reaction Mo(N(CH3)2)* → Mo(CH3NCH2)* + H* on Mo(111) by r2SCAN+rVV10//rev-vdW-DF2 (remark: this method puts whole depositions too far uphill) -> reaction energy at infinite separation of the adsorbed species -0.10 eV
cyclo[C(C(CH)(CH2))CCHC(CH2)CHCH](ads) + O(ads) → cyclo[C(C(C)(CH2))CCHC(CH2)CHCH](ads) + OH(ads) on Ru(10-15) by RPBE//rev-vdW-DF2 (remark: not checked against measurements) -> reaction energy at infinite separation of the adsorbed species 0.11 eV
the reaction HN(CH3)2* → N(CH3)2* + H* on Ir(111) by r2SCAN+rVV10//rev-vdW-DF2 (remark: not checked against measurements) -> reaction energy at infinite separation of the adsorbed species 0.28 eV
a-HfO2 with an OH site density of 6.7 sites/nm², reaction O-H* + Ru(tmm)(CO)3 → O-Ru(CO)3(tmm·H)* (Ru(tmm)(CO)3 = tricarbonyl(trimethylenemethane)ruthenium) at a full inhibitor layer of butylphosphonic acid (bound by BuPO3H2 + OH* → PC4H10O3* + H2O; 3.3 per nm²), 1.19 nm² periodic slab model by optB88-vdW//r2SCAN+rVV10 (remark: not checked against measurements; one patch of a glass that a learned potential made) -> reaction energy with the products still adsorbed, referenced to the separated reactants 0.40 eV
reaction CH3CH(CH3)O* + NH3* → CH3CH(CH3)OH* + NH2* on the N/Ti-terminated TiN(100) surface by rev-vdW-DF2 (remark: not checked against measurements) -> reaction energy at infinite separation of the adsorbed species 1.00 eV
reaction Al(Me-amd)(CH3)* → Al(CH3)* + Me-amd* on Rh(111), Me-amd: N,N'-dimethylacetamidinate by r2SCAN+rVV10//rev-vdW-DF2 (remark: this method puts whole depositions too far uphill; the slab's lower magnetic state isn't used) -> reaction energy at infinite separation of the adsorbed species 0.38 eV
hydroxylated rutile SnO2(110), with 4.7 terminal OH and 4.7 bridging OH per nm², reaction O-H* + O-Sn(NMe2)3* → (O)2Sn(NMe2)2* + HNMe2 (later ligand exchange; following O-H* + Sn(NMe2)4 → O-Sn(NMe2)3* + HNMe2; the grafted Sn is bonded to one O and one OH of the surface), 1.29 nm² cell by HSE06-D3(BJ)//r2SCAN+rVV10 (remark: not checked against measurements; other bonds change too; sensitive to the slab's thickness) -> reaction energy to the separated products 0.68 eV, reaction energy with products still adsorbed -0.14 eV, desorption energy E_des (gaseous product) 0.82 eV
splitting of chemisorbed SiFCH3 into adsorbed SiCH3 and a fluorine adatom on Si-terminated MoSi2(112) with the tetragonal structure by RPBE//rev-vdW-DF2 (remark: not checked against measurements; the surface itself rearranges) -> reaction energy at infinite separation of the adsorbed species -0.38 eV
elementary step CH2NH* + * → CHNH* + H* on Al3Ta(110) with Al termination by RPBE//rev-vdW-DF2 (remark: not checked against measurements) -> reaction energy at infinite separation of the adsorbed species 0.43 eV
O loss from CH3NC(CH3)(O)NCH3* to give Me-amd* + O* on the Ni(111) facet, Me-amd: N,N'-dimethylacetamidinate by r2SCAN+rVV10//rev-vdW-DF2 (remark: not checked against measurements) -> reaction energy at infinite separation of the adsorbed species -1.36 eV
reaction SiH3Cl* → SiH3* + Cl* on Si-terminated ZrSi2(021) (axes c < a < b) by optB88-vdW//rev-vdW-DF2 (remark: not checked against measurements) -> reaction energy at infinite separation of the adsorbed species -1.49 eV
CH2CH(ads) → C2H2(ads) + H(ads) on CoAl(110) with mixed Al/Co termination by rev-vdW-DF2 (remark: not checked against measurements) -> reaction energy at infinite separation of the adsorbed species -0.78 eV
the reaction COH* → CO* + H* on Co/Si-terminated CoSi2(110) by RPBE//rev-vdW-DF2 (remark: not checked against measurements) -> reaction energy at infinite separation of the adsorbed species -1.36 eV
the reaction CH2C(CH2)NCCH2* → CH2C(CH2)N* + CH2C* on Al-terminated θ-CuAl2(001) by rev-vdW-DF2 (remark: not checked against measurements; the surface itself rearranges) -> reaction energy at infinite separation of the adsorbed species -0.61 eV
silanol-terminated SiO2(101) in the α-cristobalite structure, αOH = 4.9 OH/nm² (single silanols only), reaction Mg-O-H* + Hf(NMe2)4 → Mg-O-Hf(NMe2)3* + HNMe2 (next cycle's ligand exchange; following O-H* + MgCp2 → O-Mg(C5H5)* + CpH and then O-Mg(C5H5)* + H2O → O-Mg(OH)* + CpH; the grafted Mg is bonded to two O and one OH of the surface), 1.63 nm² simulation cell by RPBE//r2SCAN+rVV10 (remark: not checked against measurements; the reference surface relaxed to a lower form) -> ΔE_rxn from the separated reactants to the separated products -0.65 eV, energy of reaction from isolated reactants to adsorbed products, before any product desorbs -0.90 eV, desorption energy E_des (gaseous product) 0.24 eV
a-WO3 surface (4.1 OH nm⁻²) representing the native oxide of tungsten, reaction [C4H10O3P]* + Ru(tmm)(CO)3 → [C4H10O3P]Ru(tmm)(CO)2* + CO (Ru(tmm)(CO)3 = tricarbonyl(trimethylenemethane)ruthenium) at a full inhibitor layer of butylphosphonic acid (bound by BuPO3H2 + OH* → PC4H10O3* + H2O; 1.4 per nm²), 1.46 nm² periodic slab model by optB88-vdW//r2SCAN+rVV10 (remark: not checked against measurements; a structure isn't fully relaxed; its electronic state is in doubt; may be too low, as electrons probably enter the slab's coarsely sampled conduction band; one patch of a glass that a learned potential made) -> ΔE_rxn (separated reactants → separated products) 1.00 eV
scission of Ir(CH2CHCH2)2* into Ir(CH2CHCH2)(CH2CHCH)* and H* on the (011) face of IrSi terminated by Si (axes b < a < c) by r2SCAN+rVV10//rev-vdW-DF2 (remark: this method puts whole depositions too far uphill) -> reaction energy at infinite separation of the adsorbed species -0.22 eV
H-transfer step from adsorbed CH3NHCH to the Co(0001) surface, CH3NHCH* → CH3NHC* + H* by optB88-vdW//rev-vdW-DF2 (remark: not checked against measurements) -> reaction energy at infinite separation of the adsorbed species -0.59 eV
Al(CH3CH(CH2)CH3)3F* + IrF5* → Al(CH3CH(CH2)CH3)2F* + Ir(CH3CH(CH2)CH3)F5* on the Al/Ir-terminated IrAl(110) surface by rev-vdW-DF2 (remark: this method puts whole depositions too far uphill; a bond is so stretched that an adsorbate may be little more than its pieces) -> reaction energy at infinite separation of the adsorbed species -0.77 eV
Nb(110) with a terrace F coverage of 0.8 nm⁻², etch step *NbOF + *F → NbOF2(g) (the Nb is an adatom, and takes F from the terrace), in-plane supercell area: 1.23 nm2 by r2SCAN+rVV10 (remark: not checked against measurements) -> ΔE_rxn (to adsorbed products) 0.58 eV
NH2/NH-terminated amorphous Si3N4 (4.3 NH2/nm², 4.3 NH/nm²), reaction [C5H7O2]* + HfCp2Cl2 → Cl* + [C5H7O2]Hf(C5H5)2Cl (HfCp2Cl2 = dichlorobis(cyclopentadienyl)hafnium) at a full inhibitor layer of acetylacetone (enol) (bound by Hacac + NH2* → C5H7O2* + NH3; 3.4 per nm²), less one molecule per cell,, 1.16 nm² periodic slab model by HSE06-D3(BJ)//r2SCAN+rVV10 (remark: not checked against measurements; a spectator ligand has slipped on or left its metal; its edge-sharing tetrahedra may be unusually reactive; one patch of a glass that a learned potential made; the slab has a lower form) -> reaction energy with the products still adsorbed, referenced to the separated reactants -0.32 eV
Ta(CH3)2Cl* → Ta(CH3)2* + Cl* on the N-terminated ε-TaN(10-11) surface by r2SCAN+rVV10//rev-vdW-DF2 (remark: this method puts whole depositions too far uphill) -> reaction energy at infinite separation of the adsorbed species -0.41 eV
the reaction Al(CH2CHCH2)(C2H5)2* → Al(C2H5)2* + CH2CHCH2* on Al/Rh-terminated RhAl(110) by rev-vdW-DF2 (remark: this method puts whole depositions too far uphill) -> reaction energy at infinite separation of the adsorbed species -0.35 eV
elementary step AlH(CH3)2Br* + * → AlH(CH3)2* + Br* on Al3Ti(110) with Al termination by optB88-vdW//rev-vdW-DF2 (remark: this method puts whole depositions too far uphill) -> reaction energy at infinite separation of the adsorbed species 0.05 eV